When tetragonal ZnBe₃Se₄ (I-42m, tetragonal) (carriers: holes) is calculated with PBEsol, with HSE06's band energies, the hole mobility from full matrix elements, along the best axis is 160 cm²/(V s), the hole mobility in the basal plane, where the crystal is tetragonal, trigonal or hexagonal is 160 cm²/(V s), the hole mobility along c, where the crystal is tetragonal, trigonal or hexagonal is 130 cm²/(V s), the weighted hole mobility, the mobility times the density-of-states mass to the power 3/2 is 67 cm²/(V s), the momentum relaxation time of holes is 54 fs and the size of the Seebeck coefficient with 10¹⁸ holes per cm³, by that model is 410 μV/K. We ran GGA-PBEsol on half-Heusler MgCuSn (wavelength: 800, thickness: 10) and found that its redness a* is -3, its yellowness b* is -31, its chroma C* is 31, its share of sunlight that a flat surface absorbs is 33 %, its transmittance of daylight through a film 10 nm thick is 41 % and its width of the hyperbolic range of photon energy is 0.00 eV. When Mn2B2H (I41/amd) (double counting: fixed, bands: r2scan, kelvin: 600) is calculated with r2SCAN+DMFT at 600 K with a fixed double counting, the resistivity's change with a tenth of the assumed scattering rate is 11 % and the paramagnet's electronic thermal conductivity at 600 K by DMFT is 12.8 W/(m K). We ran HSE06+D3 on trigonal GaSBr (P3m1, trigonal) and found that its calculated least direct gap is 2.62 eV, its calculated band gap with spin-orbit coupling is 2.43 eV, its density is 4.12 g/cm³ and its energy above competing phases is 17 meV/atom. When sulvanite-type Cu₃TaSe₄ is calculated with r2SCAN+rVV10, the shear modulus is 26 GPa and the Young's modulus is 64 GPa. We ran r²SCAN on orthorhombic Pd₂B (Pbcn, orthorhombic) (spin-orbit: if heavy) and found that its resistivity at 300 K of a square wire 8 nm wide in r2SCAN, with any correction for spin-orbit coupling is 20.3 μΩ cm. When Na16In4GeTe12 (I23) is calculated with r²SCAN, the energy of formation is -0.91 eV/atom. We ran r²SCAN on trigonal Ag₂PbTe₂ (P-3m1, trigonal) and found that its calculated band gap is 0.98 eV. When cubic Ba₆ThO₈ (Fm-3m, cubic) is calculated with HSE, the calculated least direct gap is 4.09 eV. When Ba2HgSbO6 (Fm-3m) is calculated with r2SCAN+rVV10, the net moment is 0.00 μB/atom. When tetragonal Sr₅Cu₂O₈ (I4/mmm, tetragonal) is calculated with r2SCAN+U, the shear modulus is 48 GPa and the Young's modulus is 125 GPa. When Li3ScMo2Rh6 (Immm) is calculated with rev-vdW-DF2, the energy of formation is -0.33 eV/atom. When orthorhombic CaCdSiS₄ (Ama2, orthorhombic) is calculated with r2SCAN+rVV10, the largest coupling of a longitudinal thickness vibration is 1.9 %, the largest longitudinal piezoelectric strain coefficient is 6.7 pC/N, the largest longitudinal piezoelectric stress coefficient is 0.38 C/m², the largest transverse coefficient e31,f of a clamped film is 0.43 C/m², the largest longitudinal piezoelectric voltage coefficient is 69.3 mV m/N and the largest harvesting figure e31,f²/ε is 2.0 GPa. When rhombohedral NaSc₂ZrO₂N₂ (R-3m, rhombohedral) is calculated with r2SCAN+rVV10, the energy of formation is -2.65 eV/atom. When CaSc4B4ON2 (P-3m1) is calculated with r²SCAN, the net moment is 0.00 μB/atom. When monoclinic K₃Sr₅ThF₁₇ (Pm, monoclinic) is calculated with r²SCAN, the density is 4.50 g/cm³ and the cohesive energy is 5.21 eV/atom. When rhombohedral Ba₃(AsO₄)₂ (R-3m, rhombohedral) is calculated with HSE, the static permittivity is 22.5. When orthorhombic ordered Cd₀.₅Zn₀.₅P₂ (Pna2₁, orthorhombic) is calculated with HSEsol, the calculated least direct gap is 1.99 eV, the calculated band gap with spin-orbit coupling is 1.91 eV, the density is 3.94 g/cm³ and the energy above competing phases is 27 meV/atom. We ran r²SCAN on cubic V₆GaAs (F4₁32, cubic) and found that its logarithmic mean energy of the phonons that couple in r2SCAN is 20.8 meV, its London penetration depth without defects in r2SCAN is 116 nm, its coherence length without defects in r2SCAN is 4 nm, its spread of the superconducting gap over the Fermi surface in r2SCAN is 22 %, its product of λ and the phonons' mean square energy in r2SCAN is 664 meV² and its thermodynamic critical field at 0 K is 483 mT. We ran GGA-PBEsol on hexagonal AgTiS₂(0001) surface (P6₃/mmc, hexagonal) and found that its surface energy is 0.49 J/m2. We ran HSE on orthorhombic SiC (Cmc2₁, orthorhombic) and found that its calculated least direct gap is 3.70 eV. In experiments on SiC (cubic, F-43m), the smallest direct gap is 6.0 eV (300 K). When NaTl2BiF6 (P21/c) is calculated with r²SCAN, the net moment is 0.00 μB/atom. We ran r²SCAN on tetragonal Fe₃Ni₂Cu₃(103) surface (P4/mmm, tetragonal) and found that its surface energy is 2.13 J/m2. When monoclinic LaTiSiO₄N (Cc, monoclinic) is calculated with r2SCAN+rVV10, the energy of formation is -2.98 eV/atom.